Pb₂S₃ (#166) / r2SCAN / minimum plasma frequency over polarization directions: 3.53 eV / second-highest principal plasma energy divided by the highest: 1 / solar absorptivity of a planar surface: 44 % / −ε′/ε″ (1550 nm): 0.29 / optical reflectivity at a wavelength of 1550 nm: 68 % / 1550 nm reflectivity contrast between light polarizations: 1 points
NaLi7Cu4Pb2Sn2 (P-42m) / r2SCAN / minimum plasma frequency over polarization directions: 5.74 eV / second-highest principal plasma energy divided by the highest: 1 / solar absorptivity of a planar surface: 33 % / light transmittance τv of a layer of thickness 10 nm under daylight illumination: 83 % / −ε′/ε″ (633 nm): 2.10 / optical reflectivity at a wavelength of 633 nm: 69 %
Si₇C₈P (#216) / r2SCAN / minimum plasma frequency over polarization directions: 4.04 eV / second-highest principal plasma energy divided by the highest: 1 / solar absorptivity of a planar surface: 62 % / light transmittance τv of a layer of thickness 10 nm under daylight illumination: 87 % / −ε′/ε″ (633 nm): 0.00 / optical reflectivity at a wavelength of 633 nm: 13 %
Na₃W₂O₇ (#36) / r2SCAN+rVV10 / minimum plasma frequency over polarization directions: 0.60 eV / second-highest principal plasma energy divided by the highest: 0.99 / solar absorptivity of a planar surface: 67 % / light transmittance τv of a layer of thickness 10 nm under daylight illumination: 96 % / −ε′/ε″ (633 nm): 0.00 / optical reflectivity at a wavelength of 633 nm: 6 %